| Crystal | Symmetry | System | Method | Remark | Result |
|---|---|---|---|---|---|
| O3 adsorbed on α-cristobalite SiO2(101) with 4.9 NH2 per nm² | - | coverage 0.61 per nm², intact | r2SCAN+rVV10 | the surface is metastable, as it has a lower form; at best metastable, as a reacted form is lower in r2SCAN+rVV10 | deformation energy of the surface 0.07 eV; deformation energy of the adsorbate 0.02 eV; interaction energy of the deformed adsorbate and surface -0.47 eV; adsorption energy contribution from nonlocal vdW correlation -0.13 eV; adsorption ΔZPE 0.03 eV; highest-frequency harmonic mode of the adsorbate 1176 cm-1 |
| amorphous In-Ga-O with In:Ga = 1:1 | - | O atom (bonded to 3 In and 1 Ga; to 2 In and 1 Ga without the defect; 3.77 Å from the defect) at an O vacancy holding one H (charge +1; as H on metal; the missing O was bonded to 3 In and 1 Ga; nearest metals In at 2.0 Å, In at 2.1 Å, Ga at 2.4 Å, In at 2.6 Å and In at 3.8 Å) | r2SCAN meta-GGA | such values missed their lab check; a learned potential made the glass | nuclear quadrupole coupling constant C_Q of ¹⁷O -2.98 MHz; ηQ 0.49 |
| Si(100)-(2×1), with one H on each dimer atom | - | band of the umbrella of CH3 bonded to Si (3 modes per cell) at the reacting site after the step Si-H* + SiMe3(NMe2) → Si-SiMe3* + HNMe2, 1.2 nm² cell | r2SCAN+rVV10 | the product may have lower forms | harmonic frequency (E ⊥ surface) 1259 cm-1; band position (harmonic, electric vector parallel to the surface) 1254 cm-1 |
| monoclinic HfO2 | P21/c | complex of an interstitial H atom and the O vacancy, O site type: 3 × Hf at mean 2.08 Å, spin polarization 1 μB at q = 0 and 0 μB at q = -1, metastable minimum used for q = -1 | DD-r2SCAN | one charge is never the lowest (negative U); such values missed their lab check | relaxation energy in charge state 0, from the equilibrium geometry of charge state -1 1.72 eV; relaxation energy in charge state -1, from the equilibrium geometry of charge state 0 1.00 eV |
| initially bare rutile-phase GeO2(110) with O replaced by Br (2 Br per O) at an areal density of 2.8 O nm⁻² | - | periodic surface cell, 1.07 nm² in area | r2SCAN+rVV10 | sensitive to the slab's thickness | nbb,broken per simulation cell 0 |
| o-Hf0.5Zr0.5O2 (Pca2_1) anion-doped with Se on 1.56% of the anion sublattice | - | stress-free, Hf16Zr16O63Se SQS supercell, one configuration | HSE06 hybrid DFT | not checked against measurements | bulk modulus (Voigt–Reuss–Hill average) 208 GPa; Hill-averaged shear modulus 107 GPa |
| beta-Ga2O3 | C2/m | Mg on Ga's site next to Zn on Ga's site, charge -1, spin 1/2, on the Ga site with 4 O at a mean 1.84 Å and the Ga site with 6 O at a mean 2.00 Å, about C1 symmetry, nucleus: Ga with 4 O at 1.81 to 1.88 Å, 1.88 Å from the atom with the most spin | HSE06 hybrid DFT | the isotropic part lacks core polarization | gallium-69 contact hyperfine constant -78.0 MHz; Ga-69 dipolar hyperfine constant A_dip (A∥ = A_iso + 2A_dip) -1.33 MHz |
| unsupported (100) thin film of fluorite-structured CeO2 (Fm-3m) with 6 cation layers | - | 1 O per face in a 29 Å² surface unit cell, each replaced with 2 Cl | r2SCAN+rVV10 | not checked against measurements | avg. cation Bader charge, cation layer no. 1 from surface, avg. of both faces 2.29 e; avg. cation Bader charge, cation layer no. 2 from surface, avg. of both faces 2.38 e; avg. cation Bader charge, cation layer no. 3 from surface, avg. of both faces 2.38 e |
| hydroxylated bixbyite Y2O3(111) substrate with 3.1 × 10¹⁴ bridging OH groups/cm² | - | O atom (in C5H7O2; bonded to C, and to Y of the surface; accepting an H bond from O) of reacted acetylacetone (enol) (split into C5H7O2 (on Y) and H (on O)), coverage 0.52 × 10¹⁴ cm⁻² | r2SCAN+rVV10 | other products may be lower | bond length d(O-C) 1.27 Å; O–Y(surf) bond length 2.39 Å; acceptor···H separation in the H bond accepted from O–H 1.96 Å; height above the topmost non-hydrogen atom of the adsorbate-free surface 0.9 Å |
| conversion of adsorbed HCOOH to adsorbed HCOO plus adsorbed hydrogen on Ir(111) covered beforehand by 1.9 hfac per nm² | - | 1.61 nm² cell, hfac: hexafluoroacetylacetonate | rev-vdW-DF2 | - | O–H distance in the transition state, breaking bond 1.61 Å; magnitude of the imaginary vibrational wavenumber at the saddle point, slab kept rigid 247 cm-1; total net Bader charge of the adsorbed species in the TS geometry -0.32 e; ZPE correction to Ea,fwd -0.16 eV |
| gaseous GeMe3(Me-amd) | - | name: (N,N'-dimethylacetamidinato)trimethylgermane | G0W0@ωB97X-D3(BJ)//ωB97X-D3(BJ) | - | binding energy of occupied level 1 counted down from the HOMO, degenerate levels counted once 7.9 eV; binding energy of occupied level 2 counted down from the HOMO, degenerate levels counted once 8.9 eV; binding energy of occupied level 3 counted down from the HOMO, degenerate levels counted once 10.3 eV; binding energy of occupied level 4 counted down from the HOMO, degenerate levels counted once 11.4 eV; binding energy of occupied level 5 counted down from the HOMO, degenerate levels counted once 11.5 eV; binding energy of occupied level 6 counted down from the HOMO, degenerate levels counted once 13.2 eV |
| hexagonal La2O3 | P-3m1 | complex of Ge replacing La and F replacing O, charge -1, spin 1/2, on the O site with 4 La at a mean 2.39 Å, about C1 symmetry, nucleus: O with 1 Ge at 1.93 Å and 3 La at 2.37 to 2.56 Å, 1.93 Å from the atom with the most spin | HSE06 hybrid DFT | this charge is never the stable one | ¹⁷O principal hyperfine coupling constant (smallest in magnitude) 1.68 MHz; principal component of A(¹⁷O) with the second-largest magnitude 2.35 MHz; largest-magnitude principal value of the ¹⁷O hyperfine tensor -28.9 MHz; core-polarization contribution to the ¹⁷O isotropic hyperfine coupling constant 8.18 MHz |